Simulation summary

CsMnHP3O10 (C2) / HSE / largest sphere-integrated Mn moment magnitude: 3.35 Bohr magnetons
RaN (C2/m) / HSE / largest sphere-integrated N moment magnitude: 0.25 Bohr magnetons
K3NpO2F5 (I4_1/a) / HSE / largest sphere-integrated Np moment magnitude: 0.81 Bohr magnetons
BaCrO3 (C222_1) / HSE / largest sphere-integrated Cr moment magnitude: 1.70 Bohr magnetons
CoCl2·H2O (Pna2_1) / HSE / largest sphere-integrated Co moment magnitude: 2.57 Bohr magnetons
Rb2PdF5 (P4/mmm) / HSE / largest sphere-integrated Pd moment magnitude: 0.56 Bohr magnetons
Ag3MnCl8 (C2/m) / HSE / largest sphere-integrated Mn moment magnitude: 4.47 Bohr magnetons / largest sphere-integrated Ag moment magnitude: 0.41 Bohr magnetons / largest sphere-integrated Cl moment magnitude: 0.26 Bohr magnetons
Ra4LaMn3O12 (R-3m) / HSE / largest sphere-integrated Mn moment magnitude: 2.55 Bohr magnetons / largest sphere-integrated O moment magnitude: 0.14 Bohr magnetons
Ba3CaRhO6 (R-3c) / HSE / largest sphere-integrated Rh moment magnitude: 0.60 Bohr magnetons
Ba2Pb2Cu2TaO8Cl (P4/mmm) / HSE / largest sphere-integrated Cu moment magnitude: 0.70 Bohr magnetons
CaWSbO6 (C2/c) / HSE / largest sphere-integrated W moment magnitude: 0.41 Bohr magnetons
CuCrW2O8 (C2/c) / HSE / largest sphere-integrated Cr moment magnitude: 2.44 Bohr magnetons
BiMn3(BO3)4 (C2) / HSE / largest sphere-integrated Mn moment magnitude: 3.34 Bohr magnetons
KAg2VBr6 (P1) / HSE / largest sphere-integrated V moment magnitude: 1.85 Bohr magnetons
Sr2MgReO6 (I4/m) / HSE / largest sphere-integrated Re moment magnitude: 0.45 Bohr magnetons
UWO5 (P222_1) / HSE / largest sphere-integrated U moment magnitude: 0.89 Bohr magnetons / largest sphere-integrated W moment magnitude: 0.29 Bohr magnetons